Relaxed structures from a DFT study of the P vacancy at the P core of the Lomer edge dislocation in InP (F-43m)

They can include metastable forms and reference structures, such as a clean host or a free molecule. Learned potentials proposed many of the starting structures, and made any amorphous part.

The defect in the dipole's cell (In280P279, charge -3), relaxed in r2SCAN:
559
Lattice="20.6708 -20.9767 -2.0937 20.6722 20.9767 2.0832 0 0 16.707" pbc="T T T"
In 20.745 -18.747 -0.009
P 18.789 -17.171 -0.004
P 22.898 -17.244 -0.009
In 21.277 -12.762 -0.007
In 25.41 -12.79 -0.011
In 17.204 -12.66 -0.013
In 13.13 -12.475 -0.002
P 23.356 -11.251 -0.008
P 27.559 -11.334 -0.013
P 19.279 -11.21 -0.007
P 11.022 -11.117 0.004
P 15.225 -11.114 0.002
In 8.949 -6.931 0.004
In 13.087 -6.93 0.003
In 17.18 -6.844 -0.001
In 21.192 -6.745 -0.006
In 25.353 -6.726 -0.01
In 29.59 -6.616 -0.018
In 33.777 -6.603 -0.024
P 11.018 -5.545 0.002
P 6.933 -5.445 0.002
P 15.103 -5.444 0
P 19.111 -5.235 -0.004
P 23.218 -5.226 -0.007
P 27.396 -5.167 -0.009
P 35.952 -5.126 -0.028
P 31.68 -5.013 -0.023
In 9.652 -1.234 0.001
In 12.387 -1.232 0
In 5.751 -0.851 -0.002
In 1.625 -0.763 -0.003
In 16.291 -0.848 -0.004
In 20.42 -0.765 -0.006
In 24.581 -0.741 -0.006
In 38.806 -0.724 -0.023
In 28.844 -0.542 -0.005
P 33.996 -1.86 1.872
In 29.893 2.59 1.933
In 36.055 -3.509 1.991
In 31.685 -3.375 2.02
P 20.254 -20.194 2.075
In 23.146 -15.773 2.081
In 19.037 -15.727 2.088
P 25.296 -14.299 2.078
P 21.137 -14.232 2.085
P 17.134 -14.079 2.087
In 19.29 -9.764 2.083
In 23.368 -9.75 2.082
In 27.556 -9.778 2.074
In 31.692 -9.776 2.069
In 11.018 -9.715 2.093
In 15.211 -9.713 2.092
P 8.922 -8.339 2.093
P 13.115 -8.339 2.091
P 17.261 -8.267 2.089
P 21.304 -8.225 2.083
P 25.448 -8.246 2.08
P 29.617 -8.185 2.067
In 11.017 -4.137 2.092
In 7.061 -4.028 2.093
In 14.973 -4.027 2.09
In 18.879 -3.772 2.086
In 22.988 -3.742 2.085
In 27.238 -3.647 2.078
P 9.069 -2.586 2.09
P 12.966 -2.586 2.09
P 5.261 -2.284 2.087
P 16.772 -2.282 2.084
P 20.851 -2.219 2.081
P 25 -2.206 2.08
P 38.365 -2.18 2.059
P 29.285 -2.082 2.052
In 8.521 2.014 2.086
In 13.526 2.016 2.084
In 4.243 2.191 2.087
In 17.807 2.192 2.084
In 21.98 2.225 2.086
In 26.059 2.27 2.077
In 37.373 2.266 2.07
P 11.024 3.22 2.083
P 6.483 3.623 2.084
P 15.566 3.624 2.081
P 19.825 3.731 2.083
P 23.945 3.788 2.086
P 27.835 4.027 2.085
P 35.642 4.085 2.066
P 31.626 4.399 2.053
In 8.951 8.031 2.08
In 13.096 8.032 2.078
In 17.306 8.191 2.079
In 21.437 8.217 2.081
In 25.509 8.313 2.086
In 29.596 8.485 2.075
P 11.023 9.628 2.077
P 15.156 9.649 2.076
P 19.357 9.733 2.079
P 23.436 9.768 2.085
P 27.498 9.85 2.085
In 25.528 14.13 2.086
In 21.509 14.239 2.08
In 17.334 14.285 2.075
P 23.596 15.74 2.082
P 19.482 15.763 2.077
In 33.514 2.866 2.311
In 29.598 -6.61 4.145
In 33.784 -6.593 4.137
P 35.942 -5.084 4.091
P 31.689 -4.995 4.108
In 34.458 -0.657 4.094
In 20.717 -18.756 4.167
P 22.876 -17.251 4.167
P 18.749 -17.194 4.169
In 21.274 -12.764 4.175
In 25.408 -12.79 4.167
In 17.206 -12.656 4.183
In 13.12 -12.489 4.177
P 23.354 -11.252 4.171
P 27.558 -11.334 4.162
P 19.279 -11.208 4.175
P 11.019 -11.121 4.181
P 15.216 -11.122 4.177
In 8.949 -6.937 4.185
In 13.085 -6.936 4.182
In 17.178 -6.848 4.18
In 21.191 -6.747 4.173
In 25.356 -6.725 4.169
P 11.017 -5.549 4.18
P 6.934 -5.449 4.182
P 15.1 -5.447 4.178
P 19.109 -5.238 4.175
P 23.219 -5.228 4.173
P 27.401 -5.164 4.167
In 9.649 -1.229 4.177
In 12.388 -1.228 4.176
In 1.582 -0.76 4.17
In 5.732 -0.848 4.174
In 16.306 -0.846 4.172
In 20.456 -0.761 4.169
In 24.666 -0.728 4.165
In 28.933 -0.652 4.155
In 38.712 -0.716 4.151
P 7.942 0.62 4.173
P 14.098 0.62 4.172
P 3.771 0.744 4.173
P 18.269 0.744 4.17
P 22.457 0.777 4.171
P 26.663 0.846 4.166
P 36.714 0.863 4.152
P 32.77 1.33 4.199
P 30.55 1.381 4.168
In 11.024 4.819 4.171
In 6.67 5.117 4.173
In 15.378 5.119 4.17
In 19.573 5.205 4.172
In 23.69 5.246 4.173
In 27.699 5.465 4.16
In 35.711 5.506 4.179
In 31.685 5.769 4.15
P 8.929 6.46 4.17
P 13.119 6.462 4.167
P 17.422 6.68 4.169
P 21.585 6.743 4.171
P 25.604 6.878 4.173
P 29.591 7.104 4.173
P 33.786 7.099 4.164
In 15.152 11.209 4.162
In 19.333 11.241 4.166
In 23.417 11.215 4.173
In 27.504 11.255 4.175
P 25.453 12.704 4.174
P 13.089 12.802 4.156
P 17.252 12.752 4.158
P 21.404 12.757 4.169
In 19.702 17.248 4.168
In 23.824 17.203 4.174
P 21.853 18.759 4.166
In 27.559 -9.777 6.247
In 31.695 -9.774 6.242
P 29.621 -8.182 6.235
In 36.113 -3.633 6.224
In 31.686 -3.488 6.229
P 38.35 -2.189 6.24
P 34.023 -2.083 6.209
In 17.319 14.304 6.227
P 20.245 -20.2 6.255
In 23.137 -15.777 6.255
In 19.016 -15.74 6.262
P 25.29 -14.302 6.254
P 21.122 -14.242 6.258
P 17.112 -14.095 6.266
In 19.288 -9.765 6.267
In 11.018 -9.727 6.278
In 15.202 -9.727 6.274
In 23.369 -9.749 6.258
P 8.925 -8.347 6.273
P 13.112 -8.345 6.271
P 17.253 -8.275 6.266
P 21.302 -8.226 6.262
P 25.45 -8.246 6.256
In 11.019 -4.135 6.266
In 7.062 -4.024 6.267
In 14.975 -4.023 6.264
In 18.888 -3.767 6.261
In 23.004 -3.734 6.257
In 27.256 -3.646 6.254
P 9.07 -2.584 6.265
P 12.967 -2.583 6.264
P 5.259 -2.283 6.263
P 16.778 -2.281 6.261
P 20.863 -2.217 6.258
P 25.025 -2.199 6.257
P 29.344 -2.096 6.254
In 8.513 2.014 6.261
In 13.53 2.016 6.26
In 4.226 2.189 6.262
In 17.817 2.191 6.259
In 21.996 2.221 6.26
In 26.079 2.252 6.257
In 37.308 2.254 6.252
In 29.913 2.746 6.268
In 33.462 2.746 6.297
P 11.023 3.218 6.259
P 6.472 3.621 6.261
P 15.572 3.622 6.258
P 19.838 3.727 6.259
P 23.965 3.781 6.26
P 27.803 4.062 6.269
P 35.576 4.059 6.256
P 31.69 4.465 6.274
In 8.95 8.031 6.257
In 13.096 8.033 6.254
In 17.305 8.192 6.255
In 21.437 8.217 6.259
In 25.51 8.31 6.262
In 29.59 8.488 6.271
P 11.023 9.629 6.251
P 15.156 9.651 6.25
P 19.357 9.733 6.253
P 23.437 9.766 6.261
P 27.494 9.852 6.267
In 25.533 14.121 6.269
In 21.509 14.237 6.258
P 23.6 15.734 6.262
P 19.482 15.762 6.255
In 20.714 -18.755 8.345
P 22.876 -17.251 8.343
P 18.744 -17.199 8.347
In 21.274 -12.763 8.342
In 25.41 -12.789 8.339
P 23.354 -11.252 8.343
P 27.56 -11.331 8.336
In 21.197 -6.741 8.347
In 25.36 -6.722 8.343
In 29.589 -6.636 8.332
In 33.792 -6.63 8.327
P 19.113 -5.235 8.348
P 23.226 -5.221 8.346
P 27.409 -5.164 8.343
P 35.967 -5.152 8.317
P 31.687 -5.048 8.322
In 1.578 -0.76 8.35
In 16.309 -0.845 8.349
In 20.462 -0.761 8.348
In 24.674 -0.73 8.349
In 38.705 -0.726 8.335
In 28.946 -0.644 8.348
In 34.438 -0.642 8.311
P 7.941 0.62 8.35
P 14.1 0.62 8.349
P 18.274 0.743 8.347
P 22.465 0.776 8.348
P 36.706 0.847 8.34
In 11.024 4.819 8.346
In 6.666 5.116 8.348
In 15.38 5.119 8.345
In 19.577 5.204 8.347
P 8.927 6.46 8.345
P 13.12 6.462 8.343
P 17.424 6.68 8.344
P 21.589 6.741 8.347
In 15.156 11.212 8.334
In 19.332 11.247 8.335
P 13.093 12.806 8.321
P 17.25 12.763 8.319
P 21.407 12.756 8.347
In 23.821 17.207 8.346
In 19.701 17.253 8.341
P 21.848 18.761 8.343
In 17.196 -12.673 8.363
In 13.119 -12.501 8.386
P 19.271 -11.218 8.351
P 11.022 -11.127 8.37
P 15.213 -11.13 8.364
In 8.951 -6.933 8.357
In 13.088 -6.932 8.355
In 17.18 -6.844 8.35
P 11.019 -5.545 8.354
P 6.935 -5.446 8.355
P 15.103 -5.444 8.352
In 9.65 -1.228 8.353
In 12.389 -1.227 8.352
In 5.73 -0.847 8.351
P 3.767 0.743 8.351
P 26.674 0.843 8.35
P 30.574 1.377 8.369
P 32.803 1.372 8.386
In 23.696 5.241 8.35
In 27.696 5.482 8.365
In 35.687 5.479 8.359
In 31.696 5.791 8.386
P 25.599 6.884 8.356
P 29.593 7.11 8.371
P 33.796 7.113 8.36
In 23.421 11.212 8.351
In 27.515 11.236 8.372
P 25.464 12.692 8.358
P 20.251 -20.199 10.433
In 23.147 -15.773 10.428
In 19.034 -15.723 10.424
P 25.298 -14.299 10.428
P 21.137 -14.232 10.429
P 17.106 -14.109 10.447
In 19.292 -9.765 10.434
In 23.37 -9.75 10.431
In 27.557 -9.78 10.428
In 31.694 -9.779 10.425
In 15.211 -9.713 10.444
P 8.924 -8.338 10.446
P 13.117 -8.338 10.444
P 17.262 -8.267 10.438
P 21.305 -8.225 10.432
P 25.45 -8.247 10.429
P 29.619 -8.188 10.427
In 11.02 -4.135 10.442
In 7.063 -4.024 10.442
In 14.976 -4.023 10.44
In 18.888 -3.768 10.437
In 23.005 -3.733 10.435
In 27.258 -3.649 10.434
In 36.118 -3.642 10.415
In 31.684 -3.498 10.417
P 9.071 -2.583 10.441
P 12.968 -2.583 10.441
P 5.26 -2.283 10.44
P 16.779 -2.281 10.437
P 20.864 -2.217 10.436
P 25.027 -2.2 10.438
P 38.349 -2.191 10.427
P 29.346 -2.103 10.434
P 34.021 -2.108 10.391
In 8.514 2.014 10.438
In 13.531 2.016 10.436
In 4.226 2.189 10.439
In 17.818 2.191 10.435
In 21.998 2.221 10.438
In 37.298 2.245 10.448
In 26.084 2.252 10.447
P 11.024 3.219 10.435
P 6.473 3.62 10.437
P 15.573 3.622 10.434
P 19.839 3.727 10.435
P 23.968 3.78 10.438
P 35.573 4.053 10.447
In 8.952 8.033 10.431
In 13.098 8.036 10.429
In 17.307 8.195 10.43
In 21.438 8.22 10.433
P 11.025 9.633 10.427
P 15.157 9.655 10.426
P 19.357 9.739 10.426
P 23.442 9.764 10.44
In 25.531 14.129 10.438
In 21.511 14.24 10.433
In 17.347 14.265 10.421
P 23.598 15.74 10.434
P 19.483 15.763 10.43
In 11.021 -9.714 10.452
In 29.924 2.73 10.49
In 33.464 2.731 10.519
P 27.814 4.053 10.454
P 31.695 4.454 10.486
In 25.516 8.309 10.451
In 29.617 8.445 10.5
P 27.52 9.825 10.463
In 20.746 -18.749 12.513
P 18.797 -17.17 12.512
P 22.9 -17.244 12.517
In 21.278 -12.762 12.52
In 25.411 -12.791 12.517
In 17.209 -12.663 12.524
In 13.13 -12.476 12.539
P 23.357 -11.251 12.52
P 27.56 -11.334 12.516
P 19.281 -11.209 12.523
P 11.021 -11.117 12.539
P 15.228 -11.116 12.532
In 8.95 -6.931 12.534
In 13.088 -6.929 12.532
In 17.181 -6.844 12.527
In 21.193 -6.746 12.521
In 25.357 -6.726 12.518
In 29.592 -6.623 12.518
In 33.787 -6.61 12.515
P 11.019 -5.545 12.531
P 6.934 -5.445 12.531
P 15.104 -5.443 12.528
P 19.113 -5.235 12.524
P 23.221 -5.228 12.519
P 27.402 -5.166 12.521
P 35.958 -5.125 12.526
P 31.684 -5.022 12.529
In 9.65 -1.229 12.53
In 12.388 -1.228 12.529
In 1.58 -0.761 12.529
In 5.733 -0.848 12.528
In 16.306 -0.846 12.526
In 20.457 -0.762 12.526
In 24.67 -0.728 12.531
In 28.95 -0.652 12.539
In 34.398 -0.659 12.488
In 38.697 -0.712 12.52
P 7.943 0.62 12.527
P 14.098 0.62 12.525
P 3.771 0.743 12.528
P 18.27 0.744 12.524
P 22.46 0.775 12.525
P 26.67 0.84 12.533
P 36.699 0.852 12.538
In 11.026 4.82 12.521
In 6.672 5.118 12.523
In 15.38 5.12 12.521
In 19.578 5.206 12.522
In 23.699 5.245 12.525
P 8.931 6.462 12.52
P 13.121 6.464 12.518
P 17.425 6.682 12.519
P 21.591 6.743 12.521
P 25.618 6.873 12.537
In 15.157 11.206 12.518
In 19.336 11.239 12.52
In 23.419 11.215 12.526
In 27.505 11.257 12.532
P 25.454 12.705 12.527
P 13.093 12.797 12.519
P 17.255 12.751 12.519
P 21.405 12.757 12.521
In 23.822 17.208 12.523
In 19.701 17.252 12.52
P 21.847 18.76 12.522
P 30.575 1.357 12.576
P 32.794 1.359 12.608
In 35.684 5.445 12.568
In 27.717 5.463 12.561
P 29.665 7.032 12.585
P 33.792 7.081 12.556
In 31.757 5.649 12.678
P 20.318 -20.188 14.606
In 23.149 -15.772 14.607
In 19.037 -15.721 14.605
P 25.299 -14.299 14.607
P 21.14 -14.23 14.611
P 17.117 -14.096 14.61
In 19.293 -9.763 14.612
In 23.369 -9.75 14.609
In 27.556 -9.779 14.605
In 31.692 -9.777 14.602
In 11.021 -9.711 14.623
In 15.212 -9.711 14.619
P 8.923 -8.338 14.623
P 13.117 -8.336 14.621
P 17.263 -8.266 14.617
P 21.306 -8.224 14.611
P 25.449 -8.247 14.608
P 29.617 -8.187 14.604
In 11.018 -4.135 14.62
In 7.062 -4.026 14.619
In 14.974 -4.025 14.617
In 18.881 -3.771 14.613
In 22.991 -3.742 14.608
In 27.244 -3.647 14.611
In 36.084 -3.571 14.616
In 31.678 -3.421 14.613
P 9.069 -2.584 14.618
P 12.967 -2.584 14.617
P 5.262 -2.283 14.618
P 16.774 -2.281 14.615
P 20.853 -2.219 14.614
P 25.004 -2.207 14.615
P 38.363 -2.188 14.605
P 29.296 -2.087 14.641
P 34.012 -1.997 14.648
In 8.523 2.015 14.613
In 13.528 2.017 14.612
In 4.244 2.192 14.613
In 17.81 2.193 14.609
In 21.988 2.226 14.609
In 26.078 2.269 14.62
In 37.349 2.319 14.61
P 11.026 3.221 14.61
P 6.485 3.624 14.612
P 15.568 3.624 14.61
P 19.831 3.731 14.61
P 23.958 3.786 14.611
P 27.856 4.025 14.635
P 35.492 3.983 14.617
In 8.952 8.03 14.609
In 13.097 8.033 14.608
In 17.307 8.191 14.609
In 21.439 8.217 14.611
In 25.511 8.311 14.62
In 29.593 8.484 14.628
P 11.024 9.629 14.607
P 15.157 9.65 14.607
P 19.358 9.733 14.609
P 23.438 9.767 14.615
P 27.498 9.85 14.62
In 25.53 14.13 14.614
In 21.511 14.237 14.609
In 17.334 14.28 14.611
P 23.597 15.74 14.61
P 19.483 15.759 14.605
P 31.843 4.215 14.732
In 29.93 2.616 14.791
In 33.537 2.322 15.001
In 34.377 -0.116 16.508
In 35.693 5.472 16.633
P 7.953 0.622 16.703
P 14.089 0.622 16.702
P 3.8 0.747 16.704
P 18.247 0.746 16.7
P 22.406 0.779 16.702
P 26.539 0.831 16.703
P 36.887 0.884 16.688
P 30.669 1.158 16.727
In 11.025 4.819 16.7
In 6.673 5.118 16.701
In 15.378 5.119 16.699
In 19.574 5.205 16.7
In 23.693 5.246 16.701
In 27.695 5.461 16.71
In 31.72 5.754 16.668
P 8.931 6.461 16.699
P 13.119 6.462 16.697
P 17.422 6.68 16.698
P 21.586 6.743 16.7
P 25.606 6.88 16.708
P 29.611 7.078 16.705
P 33.802 7.109 16.708
In 15.154 11.207 16.696
In 19.335 11.24 16.697
In 23.418 11.216 16.703
In 27.504 11.258 16.706
P 25.452 12.706 16.704
P 13.09 12.798 16.694
P 17.254 12.751 16.697
P 21.404 12.757 16.699
In 19.704 17.247 16.692
In 23.824 17.206 16.699
P 21.852 18.76 16.701
